{"compound": "amorphous In-Ga-Zn-O (In:Ga:Zn = 1:2:1)", "system": "O atom (neighbours Ga at 1.86 Å (which has 5 O), Zn at 1.88 Å (4 O), In at 2.20 Å (5 O); 3.08 Å from the defect) at an O vacancy (charge 0; the missing O was bonded to 3 In; nearest metals In at 1.8 Å, In at 2.0 Å, In at 2.6 Å, Ga at 3.4 Å and Ga at 4.0 Å)", "method": "HSE06 on r2SCAN geometries", "remark": "such values missed their lab check; a learned potential made the glass; includes a lasting rearrangement of the glass", "quadrupole coupling C_Q of ¹⁷O [MHz]": 3.91, "field-gradient asymmetry η": 0.83}
{"compound": "(2×1)-reconstructed Si0.5Ge0.5(100) with each dimer atom capped by a single H", "system": "surface Ge atom (bonded to H, Si and Ge, and to Al of the adsorbate; 0.2 Å above the adsorbate-free surface's top heavy atom) beside reacted AlMe3 (split into C2H6Al (on Ge) and CH3 (on Si)), θ = 0.82 nm⁻²", "method": "r2SCAN+rVV10", "remark": "one random arrangement of the alloy; other products may be lower", "bond length Ge-H [Å]": 1.55, "bond length Ge-Si [Å]": 2.41, "bond length Ge-Ge [Å]": 2.46, "bond length Ge-Al (to the adsorbate) [Å]": 2.49}
{"compound": "Hf0.5Zr0.5O2:Be (3.12 cat%) in the monoclinic P21/c phase with compensating V_O on 1.56% of sites", "system": "εxx = εyy = 0% referred to the polar phase's (001) plane, this phase's own lowest-energy orientation, one SQS realization, Zr16Hf15BeO63", "method": "DFT-LDA", "remark": "not checked against measurements", "mean static permittivity (at fixed strain)": 18.2, "static permittivity normal to the film (at fixed strain, with its long axis along the film's normal and its twofold axis in the film's plane)": 15.2, "mean optical permittivity": 5.09, "lowest principal static permittivity (at fixed strain)": 15.0, "middle principal static permittivity (at fixed strain)": 19.5, "highest principal static permittivity (at fixed strain)": 20.0}
{"compound": "amorphous In-Ga-Zn oxide (In:Ga:Zn = 1:4:1)", "system": "Ga atom (bonded to 4 O; 2.42 Å from the defect) at an O vacancy holding two H (charge +2; as one H on metal and a hydroxyl; the missing O was bonded to 1 In and 2 Ga; nearest metals Ga at 1.6 Å, Ga at 2.0 Å, In at 2.6 Å, Ga at 3.2 Å and Ga at 3.3 Å)", "method": "LAK on r2SCAN geometries", "remark": "such values missed their lab check; a learned potential made the glass", "quadrupole coupling C_Q of ⁷¹Ga [MHz]": 11.7}
{"compound": "gas-phase reaction Ni(Me-amd)2 → NiH(Me-amd) + CH3NC(CH3)NCH2", "system": "Me-amd: N,N'-dimethylacetamidinate", "method": "RPBE//ωB97M-V", "remark": "the same calculation in ωB97M-V missed its lab check on main-group barriers; the saddle lies below the separated products; a bond opens before this saddle, over an unknown barrier; the products need a change of spin", "activation enthalpy at 298 K (one step) [kJ/mol]": 110.1}
{"compound": "amorphous In-Ga-Zn-O (In:Ga:Zn = 1:1:2)", "system": "In atom (bonded to 5 O; to 6 O without the defect; 3.28 Å from the defect) at an O vacancy (charge +2; the missing O was bonded to 2 In and 2 Zn; nearest metals Zn at 1.7 Å, In at 2.6 Å, Ga at 3.0 Å, Zn at 3.1 Å and Zn at 3.2 Å)", "method": "r²SCAN", "remark": "not checked against measurements; a learned potential made the glass; includes a lasting rearrangement of the glass; without the cell's charged background, about 0.2 eV higher per unit of positive charge; with the core hole its sign may differ", "initial-state In 1s binding-energy shift (relative to its element's mean in the defect-free film) [eV]": -0.07, "initial-state In 1s binding-energy shift (relative to the same atom without the defect) [eV]": -0.34}
{"compound": "ligand exchange between [BF(OH)3]⁻ and HF yielding [BF2(OH)2]⁻ and H2O in aqueous solution", "method": "DLPNO-CCSD(T)/CBS//B3LYP-D4 plus ωB97M-V/SMD solvation with no outer waters", "remark": "not checked against measurements, and ωB97M-V/SMD's mean absolute error on binding constants is 8.1 log units", "log10 of the equilibrium constant at 25 °C": 9.1}
{"compound": "amorphous In-Ga-Zn-O (In:Ga:Zn = 4:1:1)", "system": "O atom (bonded to 2 In and 2 Ga; 3.82 Å from the defect) at interstitial H (charge -1; as H on metal; nearest metals In at 1.9 Å, In at 2.2 Å, In at 2.5 Å, In at 2.6 Å and Zn at 3.2 Å)", "method": "r²SCAN", "remark": "such values missed their lab check; a learned potential made the glass; usually not the lowest form at this charge; includes a lasting rearrangement of the glass", "quadrupole coupling C_Q of ¹⁷O [MHz]": -2.35, "field-gradient asymmetry η": 0.83}
{"compound": "gas-phase reaction ZnH(OMe) → ZnH + OMe", "method": "ωB97M(2)//PBE0-D3(BJ)", "remark": "not checked against measurements", "bond dissociation enthalpy at 298 K [kJ/mol]": 367.7}
{"compound": "lead-doped o-HfO2 (Pbcn), dopant content 9.38% of cation sites, compensating oxygen-vacancy content 4.69% of oxygen sites", "system": "stress-free, Hf29Pb3O61 SQS supercell, one configuration", "method": "HSE06 on r2SCAN+rVV10 geometries", "remark": "not checked against measurements", "energy relative to the polar Pca21 phase [meV per formula unit]": 21.6}
{"compound": "Cu2O(100) surface bearing 5.6 bridging OH groups per nm², representing the native oxide of copper", "system": "tetrakis(dimethylamido)hafnium adsorbed on a full inhibitor layer of bis(dimethylamino)dimethylsilane (bound by SiMe2(NMe2)2 + H* → SiC4H12N* + C2H7N; 1.4 per nm²), less one molecule per cell,, lateral cell area 1.43 nm², under 10 Pa of gas", "method": "transition-state theory on optB88-vdW//r2SCAN+rVV10", "remark": "not checked against measurements; with estimated vibrations", "log10 of the equilibrium fractional coverage by the intact molecule, ignoring reactions (250 °C)": -3.9}
{"compound": "Co/Si-terminated CoSi(100) with one Si atom 3.0 Å below the surface replaced by Sb", "method": "r2SCAN+rVV10 on rescaled rev-vdW-DF2 geometries", "remark": "the same calculation in rev-vdW-DF2 missed its lab check on pure metals; the slab may have a lower magnetic state; the clean slab may be magnetic", "substitution energy (Sb taken from gaseous SbH3 minus 3/2 H2, Si returned to solid Si) [eV]": 1.36}
{"compound": "gas-phase reaction H2O + Si(OCH3)(OSiH3)3 → Si(OH)(OSiH3)3 + CH3OH", "system": "second reactant: a molecular model of a methoxy group; surface modeled: silica", "method": "PW6B95-D3(BJ)//ωB97X-D3(BJ)", "remark": "not checked against measurements", "reaction enthalpy at 298 K [kJ/mol]": 4.7}
{"compound": "gas-phase dissociation SnH(OMe)3⁺ → SnH(OMe)2⁺ + OCH3", "method": "ωB97M-V//ωB97X-D3(BJ)", "remark": "not checked against measurements", "dissociation energy at 0 K [eV]": 1.40}
{"compound": "NH3/MgO(100), clean surface", "system": "molecular adsorbate, areal density 0.71 nm⁻²", "method": "ωB97M-V//r2SCAN+rVV10", "adsorption energy (negative if bound) [eV]": -0.65}
{"compound": "a-SiO2 with a surface OH coverage of 4.1 per nm²", "system": "reaction O-H* + Ru(EtCp)(dmpd) → O-Ru(EtCp)* + Hdmpd (Ru(EtCp)(dmpd) = (2,4-dimethylpentadienyl)(ethylcyclopentadienyl)ruthenium) at a full inhibitor layer of trimethoxy(propyl)silane (bound by Si(nPr)(OMe)3 + H* → SiC5H13O2* + CH4O; 2.8 per nm²), less one molecule per cell,, 1.45 nm² of surface per supercell", "method": "r2SCAN+rVV10", "remark": "not checked against measurements; one patch of a glass that a learned potential made; the slab has a lower form", "transition-state energy (relative to the separated reactants) [eV]": 0.22, "activation barrier (from the adsorbed state) [eV]": 1.14, "shift of the transition-state energy by the inhibitor (inhibited less uninhibited surface, each at its best site) [eV]": 0.77, "reaction energy (from the separated reactants to the adsorbed products) [eV]": 0.00, "reaction energy (from the separated reactants to the separated products) [eV]": 1.47}
{"compound": "a-Al2O3 with a surface OH coverage of 7.2 per nm²", "system": "reaction [C8H17S]* + MoO2Cl2 → Cl* + [C8H17S]MoO2Cl at a full inhibitor layer of 1-octanethiol (bound by OctSH + OH* → C8H17S* + H2O; 4.5 per nm²), lateral cell area 1.11 nm², under 10 Pa of gas", "method": "transition-state theory on rev-vdW-DF2//r2SCAN+rVV10", "remark": "not checked against measurements; from a constrained structure, not a true saddle; one patch of a glass that a learned potential made; the slab has a lower form; the top may be a constrained point on the way into the layer; with estimated vibrations", "log10 of the net rate per site in s⁻¹, ignoring competing reactions (250 °C)": -2.0, "log10 of the net rate per site in s⁻¹, ignoring competing reactions (400 °C)": -1.7, "log10 of the net rate per site in s⁻¹, ignoring competing reactions (550 °C)": -1.4}
{"compound": "CpH adsorbed on bare NiSi(010), in the setting Pnma, whose b is the shortest axis", "system": "molecular adsorbate, areal density 0.89 nm⁻²", "method": "rev-vdW-DF2", "remark": "not checked against measurements; the thin slab distorts; the surface is metastable, as it has a lower form", "adsorption energy (negative if bound) [eV]": -2.31}
{"compound": "HZO", "space_group": "Pc, #7", "system": "Ti on the Hf site, polar orthorhombic phase, Hf and Zr in alternate (001) planes, charge -2, spin 1, about C1 symmetry, nucleus: Ti with 7 O at 2.15 to 2.41 Å, part of the defect and with the most spin", "method": "HSE", "remark": "not checked against measurements", "quadrupole coupling eQVzz/h of ⁴⁷Ti [MHz]": -24.6, "field-gradient asymmetry η": 0.48}
{"compound": "aluminum arsenide", "space_group": "F-43m, #216", "system": "nitrogen replacing arsenic at the intrinsic stacking fault on the (111) plane, in the q = 0 charge state", "method": "PBEsol on r2SCAN geometries", "remark": "not checked against measurements", "segregation energy (on the site nearest the fault plane, negative if bound) [eV]": -0.007, "segregation energy (on the lowest site near the fault, negative if bound) [eV]": -0.016}
{"compound": "gas-phase reaction Si(CH3)2(N(CH3)2)2 + SiCl(OSiH3)3 → SiCl(CH3)2(N(CH3)2) + Si(OSiH3)3(N(CH3)2)", "system": "second reactant: a molecular model of a chloride; surface modeled: silica", "method": "ωB97M-V//ωB97X-D3(BJ)", "Eckart tunneling factor at the highest transition state (100 °C)": 1, "Eckart tunneling factor at the highest transition state (200 °C)": 1, "Eckart tunneling factor at the highest transition state (300 °C)": 1, "Eckart tunneling factor at the highest transition state (400 °C)": 1}
{"compound": "an extra Cu atom in densified amorphous SiO2", "system": "charge +2, mean over cells' lowest sites", "method": "r²SCAN", "remark": "the glass is a bond-switching model", "Bader charge of Cu [e]": 1.29, "net spin moment [μB]": 1}
{"compound": "Ir3Ta", "space_group": "Pm-3m, #221", "system": "SISF on (111), R = 1/3[-1-12]", "method": "PBEsol on r2SCAN geometries", "remark": "the same calculation in r2SCAN missed its lab check", "fault energy [mJ/m²]": 2.9}
{"compound": "aqueous half-reaction [Mo(OH)4(H2O)2] + H⁺ + e⁻ ⇌ [Mo(OH)3(H2O)3]", "method": "PBE0-D3(BJ)/SMD//B3LYP-D4 with 12 explicit outer waters", "remark": "the method's mean absolute error on like measurements is 0.19 V", "standard reduction potential vs SHE [V]": -0.11}